DFT results

compound & case & theory & remark & result \\
\hline
aqueous Si(OSiH$_3$)F$_2$-OSiH$_3$ + OH⁻ reaction (Si–O cleavage, SiO$_2$ cluster model) & 1 M etchant, 4 more waters treated explicitly, associative channel & LC-ωPBE-D3(BJ)/SMD//B3LYP-D4 & this method missed its lab check; the change with temperature is unreliable & log10 of the pseudo-first-order Eyring rate constant per bond in s⁻¹ at 80 °C and 1 mol/L etchant 2.8 \\
clean W(110) & C atom (in C2H6N; bonded to 3 H and N; one of 2 alike) of the adsorbed product of the step Ta(NMe2)5 → Ta(NMe2)4* + NMe2*, adsorbed at a surface density of 0.88 × 10¹⁴ per cm² & PBEsol ΔSCF on r2SCAN+rVV10 geometries & its lab check passed, but had no case like this; the product may have lower forms & binding energy of the C 1s photoemission line (zero at the Fermi level, calibrated using one measured line) 285.50 eV \\
threefold-coordinated Ge atom bonded to two Ge and one O, close to the GeO$_2$/Ge(001) interface & 0.9 Å into the Ge from interface 1, total charge 0, reaction: Ge-H + HCl → Ge-Cl + H2 & RPBE & one path at one site in one model; not checked against measurements & ΔE$_{rxn}$ (separated reactants → separated products) 0.63 eV \\
Si$_{30}$B$_8$O$_{72}$ model of borosilicate glass with four B for every 15 Si & one triplet O2 molecule, at one cell's bottleneck, in a ring of 8 Si, 2 B and 10 O atoms, centred 1.85 Å from the nearest atom of the undisturbed glass, closest contact O to O 2.44 Å & r2SCAN+rVV10 & the glass is a bond-switching model; the search can miss sites where the gas takes an electron or reacts & hop distance over the barrier 5.2 Å; largest net atomic displacement in the glass network on barrier crossing 0.4 Å; saddle-point energy of that single hop relative to its higher-energy endpoint (lower-precision settings) 0.48 eV; single-jump E$_a$ from the more stable side (coarser settings) 0.69 eV \\